With DFT (LDA), we obtain for a neutral P vacancy (V_P) (next to 1 Al and 3 In) in monoclinic In₄Ga₃AlP₈ (Cm) (supercell size: 32 atoms, reference: pure elements) (remark: doubtful: it includes the strain energy of another functional's geometry) a ΔEf of 2.72 eV.
Calculations on a (100)-oriented orthorhombic CdHg₂SSe₂ surface (Cmc2₁) (12.8 Å thin film) with vdW-DF2 yield a VBM depth below vacuum of 5.87 eV.
With DFT-r2SCAN, we obtain for a neutral Pt vacancy (V_Pt) in tetragonal ScHf₂Pt₂ (P4/mbm) (supercell size: 30 atoms) an average outward breathing displacement of the defect's nearest neighbours of -0.062 Å and a maximum host-atom displacement Δr_max of 0.176 Å.
Calculations on a neutral Au-on-Pt antisite defect (Au_Pt) (next to 4 Cu and 8 Pt) in tetragonal Pt₄AuCu (P4/mmm) (supercell size: 24 atoms, reference: pure elements) with MACE-MPA-0 (machine-learned potential) yield a ΔEf of 0.16 eV.
Calculations on an Ag atom occupying a Ni lattice site (Ag_Ni) in orthorhombic Hf₂TiNi₄Si₄ (Immm) (substituted fraction x = 1/12) with DFT-HSE06 yield a substitutional energy of 2.32 eV.
Calculations on a (100) thin film of Zr₃Ga₃Al (thickness: approx. 10 Å, indexing: ordered cell, substitution: Ge for outermost Al) with DFT-PBEsol yield a mean nearest-neighbour (NN) spacing of 2.644 Å, a distance between the outermost atomic planes of 9.044 Å and a minimum distance d_min from a substitution site to any atom in the rest of the slab of 2.540 Å.
Calculations on rhombohedral Ge₂MnTe₄ (R3̄m) with PBEsol+DMFT yield a largest paramagnetic-state d-shell local moment at long times of 3.592 μ_B and a max. instantaneous d moment of 3.744 μ_B.
With DFT-PBEsol, we obtain for a (101)-oriented tetragonal ThFe₂Ge₂ surface (I4/mmm) (3.8 Å thin film) a surface energy γ of 1.82 J m-2.
Calculations on the (110) surface of ScAgCuIn (F-43m) (11.5 Å film) with DFT-HSE06 yield a computed band gap Eg of 0.00 eV.
Calculations on a neutral Al vacancy (V_Al) (site 7 of 7) in monoclinic GaAl₇P₃As₅ (Pm) (supercell size: 32 atoms) with DFT-HSE06 yield a computed widest DOS gap near the Fermi level EF of 1.414 eV and a computed gap between the highest occupied and lowest unoccupied levels of 0.000 eV.
Calculations on a (010)-oriented monoclinic ZrPdGe surface (P2₁/m) (5.9 Å thin film) with r²SCAN+SOC yield a density of states within about 0.2 eV of the Fermi energy of 0.574 states/eV per atom.
Calculations on rhombohedral La₄ZnAl₂ (R3̄m) with DFT-r2SCAN yield a volume of 30.5 A^3/atom.
With DFT-PBEsol, we obtain for a (100) film of HfZrZn4 (about 8 Å thick ({11-20} on the underlying hexagonal axes)) an a-axis lattice constant of 6.276 Å, a b-axis length of 7.369 Å, a mean nearest-neighbour (NN) spacing of 2.615 Å and a distance between the outermost atomic planes of 6.628 Å.
Calculations on a (010)-oriented monoclinic CaP₄ surface (P2₁/c) (5.2 Å thin film) with DFT-r2SCAN yield a VBM depth below vacuum of 5.33 eV.
Calculations on a neutral La vacancy in LaNiAgSi2 (P4/nmm) (30-atom cell) with HISS yield a density of states within about 0.4 eV of the Fermi energy of 0.315 states/eV per atom.
With vdW-DF2, we obtain for a (110) film of Y4PtIn3 (about 10 Å thick (on the ordered crystal's own axes), with Lu for the outermost Y) a density of states within about 0.2 eV of the Fermi energy of 0.796 states/eV per atom.
Calculations on a Ga atom occupying a Ru lattice site (Ga_Ru) in tetragonal Ru₂Al₃ (I4/mmm) (substituted fraction x = 1/18) with r²SCAN+SOC (remark: doubtful) yield a substitutional energy of 1.62 eV.
With DFT-r2SCAN, we obtain for Cl substituting for O (next to 1 Cu and 2 Mo) in CuMoO4-III (P-1) (12.5% Cl) (remark: not the ground state) an a-axis lattice constant of 5.212 Å, a b-axis length of 5.101 Å, a c-axis lattice parameter of 6.006 Å, an average nearest-neighbor distance at the 3-coordinate dopant site of 2.546 Å and a volume change per atom of 16.99 %.
With DFT-HSE06, we obtain for a Zn atom occupying a Mg lattice site (Zn_Mg) in cubic Mg₄Rh₇As₆ (Im3̄m) (substituted fraction x = 1/8) a substitutional energy of 1.15 eV.
Calculations on a (010)-oriented monoclinic Sc₂FeSi₂ surface (C2/m) (5.9 Å thin film) with DFT-PBEsol yield an electron work function of 4.07 eV.
Calculations on a neutral Bi vacancy (V_Bi) in orthorhombic Cs₂LiBi (Cmcm) (supercell size: 32 atoms) with PBE0-1/3 (remark: doubtful) yield a computed widest DOS gap near the Fermi level EF of 1.008 eV, a computed gap between the highest occupied and lowest unoccupied levels of 1.008 eV and a total spin moment per cell of 1 μ_B.
Calculations on a Mo atom occupying a Zr lattice site (Mo_Zr) in tetragonal ZrPd₅As (P4/mmm) (substituted fraction x = 1/4) with DFT-PBEsol yield a density of states within about 0.4 eV of the Fermi energy of 0.494 states/eV per atom, a spin polarization ratio near the Fermi energy of 13.23 %, a total spin moment per cell of 1.9 μ_B and a largest single-site spin moment (m_max) of 1.274 μ_B.
Calculations on FeCoPtNi (R3m) with DFT-PBEsol (remark: without LO-TO splitting) yield a highest phonon wavenumber at q = 0 (without LO–TO splitting) of 275 cm⁻¹.
With DFT-HSE06, we obtain for a (010)-oriented monoclinic Y₃Co₂Sn₃ surface (C2/m) (10.8 Å thin film) (remark: doubtful: it includes the strain energy of another functional's geometry) a surface energy γ of 1.59 J m-2.
With DFT-HSE06, we obtain for the (110) surface of CdSnBi2 (I-42d) (9.5 Å film) a computed band gap Eg of 0.39 eV.
With r²SCAN+rVV10, we obtain for a (101̄0)-oriented trigonal PdNi₅ surface (P3̄m1) (8.8 Å thin film) a total magnetic moment per atom of 0.72 μ_B/atom.
With DFT-r2SCAN, we obtain for orthorhombic MgPdAg₆ (Fmmm) a volume of 17.0 A^3/atom.
With DFT-r2SCAN, we obtain for a (100)-oriented tetragonal TiPd₇ surface (I4/mmm) (7.7 Å thin film) a density of states within about 0.2 eV of the Fermi energy of 0.702 states/eV per atom.
With DFT-r2SCAN, we obtain for a Hg atom occupying a Ga lattice site (Hg_Ga) (site 1 of 3) in orthorhombic Zr₃Ga₅ (Cmcm) (substituted fraction x = 1/20) a substitutional energy of 1.06 eV.
With DFT-r2SCAN, we obtain for a neutral Na-on-Ag antisite in NaAgF4 (I4/mcm) (24-atom cell) a computed widest DOS gap near the Fermi level EF of 4.815 eV.
Calculations on rhombohedral Ru₃Ir₃Co (R3m) with DFT-PBEsol (remark: without LO-TO splitting) yield a highest phonon wavenumber at q = 0 (without LO–TO splitting) of 271 cm⁻¹.
With PET-OMat-S (machine-learned potential), we obtain for tetragonal V₄W₃Mn (P4/mmm) (remark: without LO-TO splitting) a highest phonon wavenumber at q = 0 (without LO–TO splitting) of 336 cm⁻¹.